r2SCAN run on BiN₁₂Ni₁₁Zr₃₆ (space group #6) finished: formation enthalpy = -0.93 eV/atom